{"formula": "4H-SiC(000-1) surface with every top C atom bearing one H, once 6.1 O/nm² have been adsorbed", "case": "surface unit cell of 0.98 nm²", "xc": "HSE06//r2SCAN+rVV10", "remark": "a rebuilt layer, which a real surface needn't reach; on the hexagonally stacked one of this polytype's two terraces; r2SCAN+rVV10 missed its lab check on level shifts; this coverage is unstable against its neighbours, or a lower structure was missed", "valence-band maximum (VBM) of the upper half-slab on the absolute vacuum scale [eV]": -4.07, "E_LUMO − E_vac for the upper half of the slab [eV]": -1.30}